First-principles data

Q: What does scalar-relativistic MP2 give for the B–Rh pair (neutral atoms, isolated) (lowest electronic state found, head-on collision, by centre-of-mass energy) (remark: not checked against measurements)?
A: The apsis of the collision at 1 eV is 1.236 Å, the apsis of the collision at 3 eV is 1.200 Å, the apsis of the collision at 10 eV is 1.110 Å, the apsis of the collision at 30 eV is 0.972 Å, the apsis of the collision at 100 eV is 0.781 Å and the apsis of the collision at 300 eV is 0.581 Å.

Task: estimate the scalar-relativistic r²SCAN result for the Ca–Pd pair (neutral atoms, isolated) (lowest electronic state found, head-on collision, by centre-of-mass energy) (remark: not checked against measurements).
Answer: apsis of the collision at 1 eV 1.705 Å, apsis of the collision at 3 eV 1.629 Å, apsis of the collision at 10 eV 1.474 Å, apsis of the collision at 30 eV 1.278 Å, apsis of the collision at 100 eV 1.027 Å and apsis of the collision at 300 eV 0.806 Å

Q: What does scalar-relativistic LDA give for an isolated pair of neutral Na and Ba atoms (lowest electronic state found, head-on collision, by centre-of-mass energy) (remark: not checked against measurements)?
A: The apsis of the collision at 1000 eV is 0.524 Å and the apsis of the collision at 3000 eV is 0.3511 Å.

Q: What does scalar-relativistic Hartree-Fock give for an isolated pair of neutral C and Mo atoms (lowest electronic state found, head-on collision, by centre-of-mass energy) (remark: not checked against measurements)?
A: The apsis of the collision at 1000 eV is 0.4012 Å and the apsis of the collision at 3000 eV is 0.2567 Å.

Q: What does scalar-relativistic Hartree-Fock give for the Rh–Hg pair (neutral atoms, isolated) (lowest electronic state found, head-on collision, by centre-of-mass energy) (remark: not checked against measurements)?
A: The apsis of the collision at 1 eV is 2.376 Å, the apsis of the collision at 3 eV is 2.133 Å, the apsis of the collision at 10 eV is 1.848 Å, the apsis of the collision at 30 eV is 1.563 Å, the apsis of the collision at 100 eV is 1.251 Å and the apsis of the collision at 300 eV is 0.991 Å.

Q: What does scalar-relativistic LDA give for the Sc–Hf pair (neutral atoms, isolated) (lowest electronic state found, head-on collision, by centre-of-mass energy) (remark: not checked against measurements; lacks spin-orbit coupling, which matters here)?
A: The apsis of the collision at 1 eV is 1.741 Å, the apsis of the collision at 3 eV is 1.665 Å, the apsis of the collision at 10 eV is 1.512 Å, the apsis of the collision at 30 eV is 1.312 Å and the apsis of the collision at 100 eV is 1.056 Å.

Q: What does scalar-relativistic MP2 give for the Ti–W pair (neutral atoms, isolated) (lowest electronic state found, head-on collision, by centre-of-mass energy) (remark: not checked against measurements)?
A: The apsis of the collision at 300 eV is 0.833 Å, the apsis of the collision at 1000 eV is 0.620 Å and the apsis of the collision at 3000 eV is 0.4447 Å.

Q: What does scalar-relativistic MP2 give for the Rb–Xe pair (neutral atoms, isolated) (lowest electronic state found, head-on collision, by centre-of-mass energy) (remark: not checked against measurements)?
A: The apsis of the collision at 1000 eV is 0.702 Å and the apsis of the collision at 3000 eV is 0.4926 Å.

Task: estimate the scalar-relativistic LDA result for an isolated pair of neutral O and Nb atoms (lowest electronic state found, head-on collision, by centre-of-mass energy) (remark: not checked against measurements).
Answer: apsis of the collision at 1 eV 1.235 Å, apsis of the collision at 3 eV 1.208 Å, apsis of the collision at 10 eV 1.134 Å, apsis of the collision at 30 eV 1.008 Å, apsis of the collision at 100 eV 0.824 Å and apsis of the collision at 300 eV 0.641 Å

Q: What does scalar-relativistic Hartree-Fock give for the Ca–Nb pair (neutral atoms, isolated) (lowest electronic state found, head-on collision, by centre-of-mass energy) (remark: not checked against measurements)?
A: The apsis of the collision at 1000 eV is 0.569 Å and the apsis of the collision at 3000 eV is 0.3888 Å.

Q: What does scalar-relativistic LDA give for the Mn–Ba pair (neutral atoms, isolated) (lowest electronic state found, head-on collision, by centre-of-mass energy) (remark: not checked against measurements)?
A: The apsis of the collision at 1 eV is 1.850 Å, the apsis of the collision at 3 eV is 1.738 Å, the apsis of the collision at 10 eV is 1.550 Å, the apsis of the collision at 30 eV is 1.338 Å, the apsis of the collision at 100 eV is 1.081 Å and the apsis of the collision at 300 eV is 0.856 Å.

Q: What does scalar-relativistic CCSD(T) give for the Ag–Ir pair (neutral atoms, isolated) (lowest electronic state found, head-on collision, by centre-of-mass energy) (remark: not checked against measurements)?
A: The apsis of the collision at 300 eV is 0.977 Å.

Task: estimate the scalar-relativistic ωB97M-V result for the C–Al pair (neutral atoms, isolated) (lowest electronic state found, head-on collision, by centre-of-mass energy) (remark: not checked against measurements).
Answer: apsis of the collision at 1000 eV 0.2805 Å and apsis of the collision at 3000 eV 0.1538 Å

Task: estimate the scalar-relativistic ωB97M-V result for an isolated pair of neutral V and Se atoms (lowest electronic state found, head-on collision, by centre-of-mass energy) (remark: not checked against measurements).
Answer: apsis of the collision at 1 eV 1.703 Å, apsis of the collision at 3 eV 1.639 Å, apsis of the collision at 10 eV 1.491 Å, apsis of the collision at 30 eV 1.290 Å, apsis of the collision at 100 eV 1.024 Å and apsis of the collision at 300 eV 0.784 Å

Q: What does scalar-relativistic Hartree-Fock give for the Na–Nb pair (neutral atoms, isolated) (lowest electronic state found, head-on collision, by centre-of-mass energy) (remark: not checked against measurements)?
A: The apsis of the collision at 1000 eV is 0.4875 Å and the apsis of the collision at 3000 eV is 0.318 Å.

Task: estimate the scalar-relativistic r²SCAN result for the Ni–Re pair (neutral atoms, isolated) (lowest electronic state found, head-on collision, by centre-of-mass energy) (remark: not checked against measurements; lacks spin-orbit coupling, which matters here).
Answer: apsis of the collision at 1 eV 1.705 Å, apsis of the collision at 3 eV 1.632 Å, apsis of the collision at 10 eV 1.483 Å, apsis of the collision at 30 eV 1.293 Å and apsis of the collision at 100 eV 1.063 Å

Task: estimate the scalar-relativistic ωB97M-V result for the N–Pt pair (neutral atoms, isolated) (lowest electronic state found, head-on collision, by centre-of-mass energy) (remark: not checked against measurements).
Answer: apsis of the collision at 300 eV 0.671 Å, apsis of the collision at 1000 eV 0.4705 Å and apsis of the collision at 3000 eV 0.3165 Å

Task: estimate the scalar-relativistic CCSD(T) result for the S–Te pair (neutral atoms, isolated) (lowest electronic state found, head-on collision, by centre-of-mass energy) (remark: not checked against measurements).
Answer: apsis of the collision at 1 eV 1.786 Å, apsis of the collision at 3 eV 1.722 Å, apsis of the collision at 10 eV 1.583 Å, apsis of the collision at 30 eV 1.382 Å, apsis of the collision at 100 eV 1.094 Å and apsis of the collision at 300 eV 0.825 Å

Task: estimate the scalar-relativistic CCSD(T) result for the Mo–Lu pair (neutral atoms, isolated) (lowest electronic state found, head-on collision, by centre-of-mass energy) (remark: not checked against measurements).
Answer: apsis of the collision at 10 eV 1.597 Å, apsis of the collision at 30 eV 1.395 Å, apsis of the collision at 100 eV 1.148 Å, apsis of the collision at 300 eV 0.928 Å, apsis of the collision at 1000 eV 0.699 Å and apsis of the collision at 3000 eV 0.518 Å

Q: What does scalar-relativistic CCSD(T) give for the Rb–Hf pair (neutral atoms, isolated) (lowest electronic state found, head-on collision, by centre-of-mass energy) (remark: not checked against measurements)?
A: The apsis of the collision at 300 eV is 0.932 Å, the apsis of the collision at 1000 eV is 0.685 Å and the apsis of the collision at 3000 eV is 0.507 Å.

Q: What does scalar-relativistic ωB97M-V give for an isolated pair of neutral Mn and Os atoms (lowest electronic state found, head-on collision, by centre-of-mass energy) (remark: not checked against measurements)?
A: The apsis of the collision at 300 eV is 0.847 Å, the apsis of the collision at 1000 eV is 0.640 Å and the apsis of the collision at 3000 eV is 0.4629 Å.

Q: What does scalar-relativistic LDA give for an isolated pair of neutral Si and Te atoms (lowest electronic state found, head-on collision, by centre-of-mass energy) (remark: not checked against measurements)?
A: The apsis of the collision at 1000 eV is 0.556 Å and the apsis of the collision at 3000 eV is 0.3744 Å.

Q: What does scalar-relativistic Hartree-Fock give for an isolated pair of neutral Mg and Ag atoms (lowest electronic state found, head-on collision, by centre-of-mass energy) (remark: not checked against measurements)?
A: The apsis of the collision at 1000 eV is 0.514 Å and the apsis of the collision at 3000 eV is 0.3441 Å.

Q: What does scalar-relativistic ωB97M-V give for the C–Xe pair (neutral atoms, isolated) (lowest electronic state found, head-on collision, by centre-of-mass energy) (remark: not checked against measurements)?
A: The apsis of the collision at 1000 eV is 0.4402 Å and the apsis of the collision at 3000 eV is 0.2775 Å.

Task: estimate the scalar-relativistic LDA result for the Sc–Ag pair (neutral atoms, isolated) (lowest electronic state found, head-on collision, by centre-of-mass energy) (remark: not checked against measurements).
Answer: apsis of the collision at 1 eV 1.855 Å, apsis of the collision at 3 eV 1.742 Å, apsis of the collision at 10 eV 1.540 Å, apsis of the collision at 30 eV 1.312 Å, apsis of the collision at 100 eV 1.043 Å and apsis of the collision at 300 eV 0.812 Å

Task: estimate the scalar-relativistic MP2 result for the Na–Te pair (neutral atoms, isolated) (lowest electronic state found, head-on collision, by centre-of-mass energy) (remark: not checked against measurements).
Answer: apsis of the collision at 1000 eV 0.517 Å and apsis of the collision at 3000 eV 0.3459 Å

Q: What does scalar-relativistic MP2 give for the H–Cu pair (neutral atoms, isolated) (lowest electronic state found, head-on collision, by centre-of-mass energy) (remark: not checked against measurements)?
A: The apsis of the collision at 1 eV is 0.979 Å, the apsis of the collision at 3 eV is 0.912 Å, the apsis of the collision at 10 eV is 0.774 Å, the apsis of the collision at 30 eV is 0.603 Å, the apsis of the collision at 100 eV is 0.4193 Å and the apsis of the collision at 300 eV is 0.2816 Å.

Q: What does scalar-relativistic Hartree-Fock give for the Se–Kr pair (neutral atoms, isolated) (lowest electronic state found, head-on collision, by centre-of-mass energy) (remark: not checked against measurements)?
A: The apsis of the collision at 1 eV is 2.675 Å, the apsis of the collision at 3 eV is 2.174 Å, the apsis of the collision at 10 eV is 1.729 Å, the apsis of the collision at 30 eV is 1.434 Å, the apsis of the collision at 100 eV is 1.123 Å and the apsis of the collision at 300 eV is 0.849 Å.

Q: What does scalar-relativistic LDA give for an isolated pair of neutral Na and In atoms (lowest electronic state found, head-on collision, by centre-of-mass energy) (remark: not checked against measurements)?
A: The apsis of the collision at 1000 eV is 0.507 Å and the apsis of the collision at 3000 eV is 0.3376 Å.

Task: estimate the scalar-relativistic MP2 result for the F–Cl pair (neutral atoms, isolated) (lowest electronic state found, head-on collision, by centre-of-mass energy) (remark: not checked against measurements).
Answer: apsis of the collision at 1000 eV 0.3509 Å and apsis of the collision at 3000 eV 0.2154 Å

Task: estimate the scalar-relativistic CCSD(T) result for the Mg–Ca pair (neutral atoms, isolated) (lowest electronic state found, head-on collision, by centre-of-mass energy) (remark: not checked against measurements).
Answer: apsis of the collision at 30 eV 1.261 Å, apsis of the collision at 100 eV 0.914 Å, apsis of the collision at 300 eV 0.629 Å, apsis of the collision at 1000 eV 0.4179 Å and apsis of the collision at 3000 eV 0.2556 Å

Task: estimate the scalar-relativistic CCSD(T) result for the Ir–Pt pair (neutral atoms, isolated) (lowest electronic state found, head-on collision, by centre-of-mass energy) (remark: not checked against measurements; lacks spin-orbit coupling, which matters here).
Answer: apsis of the collision at 3 eV 1.797 Å, apsis of the collision at 10 eV 1.662 Å, apsis of the collision at 30 eV 1.479 Å, apsis of the collision at 100 eV 1.238 Å and apsis of the collision at 300 eV 1.013 Å